| Formula | Space group | System | Method | Remark | Result |
|---|---|---|---|---|---|
| CuFe<sub>5</sub>Se<sub>8</sub> | F-43m | - | PBEsol+DMFT | - | maximum long-time d-shell magnetic moment in the paramagnetic phase 0.696 μB; largest instantaneous d-shell magnetic moment 1.895 μB; quasiparticle mass enhancement 1.659 |
| Co<sub>5</sub>W | Cmmm | -1.2% biaxial strain parallel to (001) | PBEsol+DMFT | - | maximum long-time d-shell magnetic moment in the paramagnetic phase 0.357 μB; largest instantaneous d-shell magnetic moment 1.492 μB; quasiparticle mass enhancement 1.627 |
| LaMnRh<sub>2</sub>Y | Pmmn | - | PBEsol+DMFT | - | maximum long-time d-shell magnetic moment in the paramagnetic phase 3.847 μB; largest instantaneous d-shell magnetic moment 3.954 μB |
| Co<sub>2</sub>Ga<sub>2</sub>IrMn<sub>2</sub>Pd | P-4m2 | under 8 GPa pressure | PBEsol+DMFT | - | maximum long-time d-shell magnetic moment in the paramagnetic phase 3.597 μB; largest instantaneous d-shell magnetic moment 3.750 μB |
| Fe<sub>2</sub>Ge<sub>2</sub>Mg<sub>2</sub>N | C2/m | ε<sub>biax</sub> = +1.5% in the (010) plane, all other strains zero | PBEsol+DMFT | - | maximum long-time d-shell magnetic moment in the paramagnetic phase 0.353 μB; largest instantaneous d-shell magnetic moment 1.821 μB; quasiparticle mass enhancement 1.417 |
| S<sub>5</sub>SnTeV<sub>2</sub> | P3m1 | - | PBEsol+DMFT | - | maximum long-time d-shell magnetic moment in the paramagnetic phase 0.648 μB; largest instantaneous d-shell magnetic moment 1.911 μB; quasiparticle mass enhancement 1.622 |
| MoS<sub>6</sub>SnW | P3m1 | - | PBEsol+DMFT | - | maximum long-time d-shell magnetic moment in the paramagnetic phase 0.185 μB; largest instantaneous d-shell magnetic moment 1.831 μB; quasiparticle mass enhancement 1.087 |
| MnNi<sub>5</sub> | Imm2 | - | PBEsol+DMFT | not the ground state | maximum long-time d-shell magnetic moment in the paramagnetic phase 3.346 μB; largest instantaneous d-shell magnetic moment 3.549 μB |
| PtRu | Pmma | - | PBEsol+DMFT | - | maximum long-time d-shell magnetic moment in the paramagnetic phase 0.266 μB; largest instantaneous d-shell magnetic moment 1.619 μB; quasiparticle mass enhancement 1.197 |
| CrPd<sub>6</sub>Rh | P4/mmm | -3% biaxial strain parallel to (110) | PBEsol+DMFT | - | maximum long-time d-shell magnetic moment in the paramagnetic phase 4.056 μB; largest instantaneous d-shell magnetic moment 4.194 μB |
| Ta6PdSn | P3 | - | PBEsol+DMFT | - | maximum long-time d-shell magnetic moment in the paramagnetic phase 0.038 μB; largest instantaneous d-shell magnetic moment 0.907 μB; quasiparticle mass enhancement 1.004 |
| Fe<sub>11</sub>Ir<sub>4</sub>Mn | Pm-3m | -0.8% biaxial strain parallel to (001) | PBEsol+DMFT | - | maximum long-time d-shell magnetic moment in the paramagnetic phase 3.257 μB; largest instantaneous d-shell magnetic moment 3.511 μB |
| Al<sub>3</sub>Fe<sub>5</sub> | Cmmm | +1.5% strain along [001], no Poisson relaxation | PBEsol+DMFT | - | maximum long-time d-shell magnetic moment in the paramagnetic phase 2.095 μB; largest instantaneous d-shell magnetic moment 2.462 μB |
| BaRu2SnO6 | P4/mmm | - | PBEsol+DMFT | - | maximum long-time d-shell magnetic moment in the paramagnetic phase 0.964 μB; largest instantaneous d-shell magnetic moment 1.731 μB; quasiparticle mass enhancement 2.074 |
| NbSe2Cl2 | - | sheet, +1% uniaxial strain in its plane, at right angles to a shortest lattice vector | PBEsol+DMFT | - | maximum long-time d-shell magnetic moment in the paramagnetic phase 0.037 μB; largest instantaneous d-shell magnetic moment 1.579 μB |
| NaNbS2 | P-6m2 | - | PBEsol+DMFT | - | maximum long-time d-shell magnetic moment in the paramagnetic phase 0.000 μB; largest instantaneous d-shell magnetic moment 1.652 μB |
| ordered MoSe<sub>1.5</sub>Te<sub>0.5</sub> | R3m | - | PBEsol+DMFT | - | maximum long-time d-shell magnetic moment in the paramagnetic phase 0.000 μB; largest instantaneous d-shell magnetic moment 1.786 μB |
| ScPtCoCu | Pmmm | - | PBEsol+DMFT | - | maximum long-time d-shell magnetic moment in the paramagnetic phase 0.611 μB; largest instantaneous d-shell magnetic moment 1.462 μB; quasiparticle mass enhancement 1.846 |
| CuF<sub>6</sub>Hf | R-3 | - | PBEsol+DMFT | - | maximum long-time d-shell magnetic moment in the paramagnetic phase 0.960 μB; largest instantaneous d-shell magnetic moment 0.982 μB |
| AuPd<sub>3</sub>Sb<sub>6</sub>Sn<sub>2</sub> | R-3 | - | PBEsol+DMFT | - | maximum long-time d-shell magnetic moment in the paramagnetic phase 0.000 μB; largest instantaneous d-shell magnetic moment 0.746 μB; quasiparticle mass enhancement 1.004 |
| CrNi<sub>3</sub>Pt<sub>4</sub> | I4/mmm | uniaxial [001] strain of -2.4% | PBEsol+DMFT | - | maximum long-time d-shell magnetic moment in the paramagnetic phase 2.610 μB; largest instantaneous d-shell magnetic moment 3.090 μB |
| B19 PtTi | Pmma | - | PBEsol+DMFT | - | maximum long-time d-shell magnetic moment in the paramagnetic phase 0.226 μB; largest instantaneous d-shell magnetic moment 1.613 μB; quasiparticle mass enhancement 1.204 |
| Te<sub>5</sub>V | Cmcm | - | PBEsol+DMFT | - | maximum long-time d-shell magnetic moment in the paramagnetic phase 1.457 μB; largest instantaneous d-shell magnetic moment 2.171 μB |
| GaRhZr | P-62m | - | PBEsol+DMFT | - | maximum long-time d-shell magnetic moment in the paramagnetic phase 0.059 μB; largest instantaneous d-shell magnetic moment 1.230 μB; quasiparticle mass enhancement 1.034 |
| Co<sub>3</sub>Pt<sub>5</sub> | Pmm2 | in the unit cell of Co<sub>3</sub>Ni<sub>5</sub> | PBEsol+DMFT | - | maximum long-time d-shell magnetic moment in the paramagnetic phase 0.653 μB; largest instantaneous d-shell magnetic moment 1.543 μB; quasiparticle mass enhancement 1.591 |
| As<sub>3</sub>PbV<sub>12</sub> | Fm-3 | in the unit cell of V<sub>12</sub>GeAs<sub>3</sub> | PBEsol+DMFT | - | maximum long-time d-shell magnetic moment in the paramagnetic phase 0.155 μB; largest instantaneous d-shell magnetic moment 1.862 μB; quasiparticle mass enhancement 1.275 |
| As<sub>2</sub>CuNa<sub>2</sub>Ni | P-6m2 | - | PBEsol+DMFT | - | maximum long-time d-shell magnetic moment in the paramagnetic phase 0.124 μB; largest instantaneous d-shell magnetic moment 1.055 μB; quasiparticle mass enhancement 1.257 |
| TiZn2Al5 | C2/m | +1% biaxial strain in the (010) plane | PBEsol+DMFT | - | maximum long-time d-shell magnetic moment in the paramagnetic phase 0.115 μB; largest instantaneous d-shell magnetic moment 1.675 μB; quasiparticle mass enhancement 1.068 |
| Ni<sub>2</sub>Se<sub>3</sub> | R-3m | - | PBEsol+DMFT | - | maximum long-time d-shell magnetic moment in the paramagnetic phase 0.076 μB; largest instantaneous d-shell magnetic moment 1.087 μB; quasiparticle mass enhancement 1.204 |
| Ru<sub>8</sub>Zr | I4/mmm | - | PBEsol+DMFT | - | maximum long-time d-shell magnetic moment in the paramagnetic phase 0.141 μB; largest instantaneous d-shell magnetic moment 1.589 μB; quasiparticle mass enhancement 1.214 |
| Co<sub>8</sub>FeGa<sub>4</sub>Mn<sub>3</sub> | Pm-3m | - | PBEsol+DMFT | - | maximum long-time d-shell magnetic moment in the paramagnetic phase 3.270 μB; largest instantaneous d-shell magnetic moment 3.486 μB |
| IrO<sub>8</sub>Ti<sub>2</sub>W | Cmm2 | under 5 GPa pressure | PBEsol+DMFT | - | maximum long-time d-shell magnetic moment in the paramagnetic phase 0.037 μB; largest instantaneous d-shell magnetic moment 1.185 μB; quasiparticle mass enhancement 1.020 |